Computed values

Formula  Symmetry  System  Functional  Remark  Effective mass of electrons [m₀]
AlB5As6  Pm  -  GFN1-xTB (tight binding)  doubtful: the gap is so narrow that the bands may be inverted  0.32
CaCl2-type calcium dibromide  #58  -1% [010] uniaxial strain  DFT (PBE)  -  0.80